Computed values

Formula, Space group, System, Functional, Remark, Result, experiment
Ti2NbSn, Cmcm, "wavelength: 633, thickness: 10", "PBEsol, for the best-conducting or the mean polarisation", above a zero of ε1 at 0.82 eV that is too damped to count, lowest plasmon energy for the electric field along the most conductive direction or averaged over directions 17.69 eV, -
YGG (Y3Ga5O12), Ia-3d, -, HSE06, -, calculated smallest valence-to-conduction band separation at the same k-point 5.36 eV; crystal density 5.79 g/cc; E_compound − E_competing phases -49 meV/atom, "band gap = 6.6 eV (garnet, 298 K), density = 5.79 g/cm³ (single crystal)"
In3Rh2, P-3m1, -, G₀W₀@r²SCAN, -, excited-electron lifetime at 2 eV from one-shot GW 8.4 fs; λ_IMFP of electrons at an energy of 2 eV (G0W0) 7.0 nm; λ_IMFP of electrons at an energy of 5 eV (G0W0) 2.69 nm; G0W0 quasiparticle lifetime of holes 2 eV below the Fermi level 3.5 fs; G0W0 hole inelastic mean free path at 2 eV 0.8 nm, -
Hg2GeSiP4, I-4, (103) surface, r2SCAN, may be polar, surface energy γ 0.73 J m-2, -
In3SbS6, P21/m, -, HSE06, -, "Nv*K* (electrons, HSE06) 1.6; minimum eigenvalue of the electron effective mass tensor at the HSE06 level 0.20 m0; largest principal electron effective mass (HSE06) 1.87 m0; smallest HSE06-calculated vertical energy difference between the electron band and the next band near the CB edge 0.27 eV; assured Fermi surface complexity factor for electrons from HSE06 1.6; assured m*_DOS,e (HSE06) 0.51 m0", -
Sn5Rh3Ho2, Cmc21, -, r²SCAN with the coupling to phonons, -, electronic heat capacity coefficient γel (r2SCAN functional) 13.23 mJ/(mol K²), -
Ni3Ti2Si, P63/mmc, -, r2SCAN, -, compression modulus 198 GPa, -
Ti2HfN, Cmmm, -, r2SCAN, -, calculated Eg 0.00 eV, -
Ni4MgO8, R-3m, start: r²SCAN, DFT (r²SCAN), -, band gap of the r2SCAN starting point for G0W0 0.46 eV, -
Mn5NaBr12, C2/m, -, r²SCAN+U+rVV10, -, G 11 GPa; Young's modulus 27 GPa, -
Ga2Ag2SeS3(101) surface, C2, -, r2SCAN, -, surface energy γ 0.47 J m-2, -
Pb2Te3, C2/c, "temperature: 600, carriers: holes, doping: 19", strained cells' stresses (r²SCAN+rVV10), -, AMSET input longitudinal modulus 49 GPa, -